r2SCAN ΔSCF on r2SCAN+rVV10 geometries gives an O atom (bonded to O, and to Hf of the surface; accepting an H bond from N) of intact adsorbed O3 on aminated monoclinic HfO2(001), with 3.8 bridging NH2 and 3.8 bridging OH per nm² (coverage 0.95 per nm²) (remark: its lab check passed, but had no case like this; the surface is metastable, as it has a lower form; at best metastable, as a reacted form is lower; a bond of the surface opens) an O 1s binding energy (referenced to the vacuum level of the adsorbate-free surface, calibrated to one measured line) of 535.81 eV, an O 1s core-level shift with respect to the substrate line of 1.10 eV, an initial-state O 1s chemical shift referenced to the substrate signal of 0.48 eV and an O 1s final-state shift vs. the substrate line of 0.62 eV.
r2SCAN ΔSCF on r2SCAN+rVV10 geometries gives a surface O atom (bonded to 2 Al, and to Co of the adsorbate; accepting an H bond from O; 0.1 Å below the adsorbate-free surface's top heavy atom) beside the adsorbed product of the step O-H* + CoCp2 → O-Co(C5H5)* + CpH on hydroxylated α-Al$_2$O$_3$(0001) (15.3 bridging OH/nm²) (coverage 0.73 × 10¹⁴ cm⁻²) (remark: its lab check passed, but had no case like this; the program warned about the relaxation's electronic state; the product may have lower forms) an O 1s binding energy (referenced to the vacuum level of the adsorbate-free surface, calibrated to one measured line) of 533.10 eV, an O 1s core-level shift with respect to the substrate line of -1.14 eV, an initial-state O 1s chemical shift referenced to the substrate signal of -0.99 eV and an O 1s final-state shift vs. the substrate line of -0.15 eV.